At the transition-state theory on rev-vdW-DF2//r²SCAN+rVV10 (no better than guessing on published processes) level, the initial uptake of RuO4 after the inhibitor aniline (100 Pa; a full layer wherever it stays) on uncovered Cu(111) compared with a SiOCH surrogate, methylated amorphous SiO2 carrying 2.8 Si-bound CH3 and 1.4 OH per nm² (precursor pressure of 10 Pa) (remark: this method missed its lab check on sticking probabilities; first steps on ideal surfaces, not a film's selectivity; one patch of a glass that a learned potential made; the slab may have a lower form; this approach missed its lab check on selectivity; uptake on Cu(111) may be too low; uptake on SiOCH is rough) shows a log10 of the uptake rate on Cu(111) over that on SiOCH (150 °C) of 13.8, a log10 of the uptake rate on Cu(111) over that on SiOCH (250 °C) of 11.9 and a log10 of the uptake rate on Cu(111) over that on SiOCH (350 °C) of 10.6.